Simulation summary

clean (1-102) face of Al2O3 in the alpha phase, surface Al atom (bonded to 5 O, and to Cl of the adsorbate; 0.2 Å below the adsorbate-free surface's top heavy atom; one of 2 alike) beside intact adsorbed HfCl4, at a coverage of 0.82/nm² by r²SCAN on r²SCAN+rVV10 geometries => Bader charge of Al (ground state) 2.50 e, Bader charge of Al (with the core hole, counting its charge) 2.88 e, range of the initial-state Al 2p3/2 shifts over the like atoms (highest less lowest) 0.13 eV
wurtzite AlN (space group P63mc), Ga on Al's site next to Ge on Al's site, charge -1 by DFT-r2SCAN => Bader charge of Al (mean over 2 atoms 3.5 Å from the defect's centre) 2.41 e, Bader charge of Al (mean over 4 atoms 4.1 Å from the defect's centre) 2.41 e, Bader charge of N (one atom 4.6 Å from the defect's centre) -2.41 e, Bader charge of Al (one atom 4.6 Å from the defect's centre) 2.41 e, Bader charge of Al (one atom 5.0 Å from the defect's centre) 2.43 e, Bader charge of N (one atom 5.1 Å from the defect's centre) -2.41 e